Crystal; Space group; Functional; Result
Mn2CrV; #123; r²SCAN; "unscreened Drude plasma energy 4.87 eV; minimum Drude plasma frequency over polarization directions 4.82 eV; lowest plasmon frequency 15.27 eV; solar absorptance αs (opaque) 49 %; luminous transmittance T_lum for a 10 nm thin film 23 %; width of the hyperbolic region 0.00 eV"
Ga4Pd3La; #123; r²SCAN; enthalpy of formation -0.68 eV per atom
Y6SbS5; #12; r²SCAN; "average Bader volume of Y 15.7 Å^3; average Bader volume of Sb 37.7 Å^3; average Bader volume of S 27.8 Å^3"
Ba3Rh4Cu2; C2/m; r²SCAN; "Ba 5d PDOS at EF (states/eV/Ba atom) 0.21; Rh 4d PDOS at EF (states/eV/Rh atom) 0.80; Cu 3d PDOS at EF (states/eV/Cu atom) 0.15"
SrCu2F8; I-4; r²SCAN; bulk modulus K 36 GPa
Rh3Mn2Ge; #164; r²SCAN; magnetization M 1.52 μB/atom
AuNi4N; #15; r²SCAN; "ε2^inter(3 eV) 12; ε2^inter(5 eV) 5.3"
Hf2ZrRu3; P-3m1; r²SCAN; calculated bandgap energy 0.00 eV
KBi; P21/c; r2SCAN+rVV10; "hull distance 0.0 meV per atom; cohesive energy 2.21 eV per atom; mass density 5.22 g/cm3; formation energy per atom including spin-orbit coupling -0.486 eV per atom"
C16H24AgKN4O12; #87; r2SCAN+rVV10; "potassium electric field gradient (Vzz) -1.61 ×10²¹ V/m²; (Vxx − Vyy)/Vzz at the K site 0.00; K NQCC (absolute value) 2.35 MHz; frequency of the uppermost K NQR line 1.17 MHz; silver electric field gradient (Vzz) 10.5 ×10²¹ V/m²; (Vxx − Vyy)/Vzz at the Ag site 0.00"
FrAgMgS2; Cmme; HSE; "calculated direct band gap 3.25 eV; calculated energy gap including spin-orbit interaction 3.24 eV; calculated smallest direct gap including spin–orbit coupling (SOC) 3.24 eV"
InPtTh; #189; r²SCAN; "ε2^inter(3 eV) 12; ε2^inter(5 eV) 13"
Y3RhAu2In3; P-62m; r²SCAN; cell volume per atom 22.2 Å^3/atom
PtPd6Mo2; #12; r²SCAN; "volume-normalized absorption cross section of a small nanosphere in water (400–700 nm) 7.9 μm²/μm³; volume-normalized absorption cross section of a small nanosphere in water (700–1350 nm) 2.9 μm²/μm³"
Sn4Zn3IrBa2; #115; r²SCAN; "width of the hyperbolic region 0.00 eV; average imaginary part of the interband relative permittivity (800–2500 nm) 33"
PbAg2Cs3F9; #164; r²SCAN; Ag spin moment magnitude (with SOC) 0.28 μB
Al3Au7Ca2; #10; r²SCAN; "CIELAB lightness L* 85; CIELAB a* 3; CIELAB b* (+ yellow, − blue) 15; C* 15"
Ac2PrRb3S6; #12; r2SCAN+rVV10; "average Bader volume of Rb 28.8 Å^3; average Bader volume of Pr 20.6 Å^3; average Bader volume of Ac 25.1 Å^3; average Bader volume of S 36.8 Å^3"
Hf4MoC3N2; R-3m; r²SCAN; "CIELAB lightness L* 70; CIELAB a* 15; CIELAB b* (+ yellow, − blue) 11; C* 18"
C18H6F10; #2; r2SCAN+rVV10; "density of states effective mass for electrons 5.7 m₀; electron effective density of states (Nc) at 300 K 3.4e+20 cm^-3; energy difference between the first and second conduction bands 1.19 eV; hole eff. mass 1.4 m₀; m*_DOS,h 4.9 m₀; valence band effective density of states Nv at 300 K 2.7e+20 cm^-3"
SiBCNH3Cl5; #11; r2SCAN+rVV10; "hull distance 112 meV per atom; cohesive energy 4.03 eV per atom; mass density 1.93 g/cm3"
TaPuO6; #12; r2SCAN+U; "average Bader charge of Pu 2.89 e; average Bader charge of Ta 3.06 e; average Bader charge of O -0.99 e"
Hf(HPO3)2; P-3; r2SCAN+rVV10 shifted to the HSE06 gap; "direct-transition absorption onset at α = 1 × 10⁴ cm⁻¹ 7.40 eV; calculated absorption onset energy minus bandgap 0.43 eV; direct-transition absorption onset at α = 10 × 10⁴ cm⁻¹ 7.62 eV; optical absorption coefficient for vertical transitions at a wavelength of 589 nm 0.00 per μm; ideal solar cell efficiency for a 0.5 μm thick absorber with direct absorption only 0.0 %"
HgRbBrCl2; #63; r2SCAN+rVV10; energy separation between the two highest valence bands 0.00 eV